Simulation summary

RPBE predicts that B3 magnesium selenide has an arithmetic mean of the Voigt and Reuss shear moduli of 19.09 GPa, a modulus of elasticity (Hill average) of 50.33 GPa and a second-order elastic constant C44 of 26.58 GPa.

LDA predicts that WSe3 (space group P4/nmm) (remark: doubtful) has an electronic density of states near the Fermi level (within about 0.2 eV) of 0.325 states/eV per atom.